{"compound": "orthorhombic EuB₂O₃F₂", "space_group": "Pnma", "method": "r2SCAN", "E_form [eV/atom]": -3.10}
{"compound": "hexagonal AcF₃", "space_group": "P6₃/mmc", "method": "G0W0@r2SCAN", "calculated minimum direct gap minus fundamental gap from G0W0, excluding exciton binding [eV]": 0.00}
{"compound": "T2-phase Nb₅GeB₂", "method": "r2SCAN", "total magnetic moment per atom [Bohr magnetons per atom]": 0.00}
{"compound": "orthorhombic Li₇N₂Cl", "space_group": "Cmmm", "method": "r2SCANh", "calculated VBM–CBM gap [eV]": 3.05}
{"compound": "tetragonal Ni₂VSb₂", "space_group": "I-42d", "method": "r2SCAN+rVV10", "crystal density [g/cm^3]": 7.33, "cohesion energy [eV/atom]": 4.24, "N(EF) [per eV per atom]": 0.633}
{"compound": "orthorhombic BeHgF₄", "space_group": "Fddd", "method": "r2SCAN+rVV10", "crystal density [g/cm^3]": 6.44, "energy above the lowest-energy combination of other phases [meV atom⁻¹]": 20, "cohesion energy [eV/atom]": 3.93}
{"compound": "tetragonal Fe₄HfSi₂", "space_group": "P4₂/mnm", "system": "nonmagnetic calculation", "method": "r2SCAN", "crystal density [g/cm^3]": 8.96, "cohesion energy [eV/atom]": 5.06, "N(EF) [per eV per atom]": 1.202}
{"compound": "Bi2ReO6Cl", "space_group": "P-3m1", "method": "r2SCAN+rVV10", "mean atomic volume [Å^3/atom]": 21.0}
{"compound": "rhombohedral Mn₂NiGeO₆", "space_group": "R3", "method": "r2SCAN+rVV10", "highest magnetic moment on any atom [Bohr magnetons]": 3.97, "magnetic energy difference ΔE = E_other − EFM (lowest-energy other order) [meV per magnetic atom]": -77}
{"compound": "orthorhombic TcF₄", "space_group": "Fdd2", "method": "r2SCAN", "total magnetic moment per atom [Bohr magnetons per atom]": 0.00}
{"compound": "Y2InAs", "space_group": "R-3m", "system": "no spin", "method": "r2SCAN", "E_form [eV/atom]": -1.12}
{"compound": "tetragonal BeNaP", "space_group": "P4/nmm", "method": "r2SCAN+rVV10", "phonon frequency with the largest IR intensity [cm⁻¹]": 395, "IIR of the most intense line [km/mol per formula unit]": 1205, "total integrated infrared absorption intensity per unit volume [km/mol per Å³]": 31.85, "IR intensity ratio I_max/ΣI [%]": 81, "ω_max(Γ) without LO-TO splitting [cm⁻¹]": 602}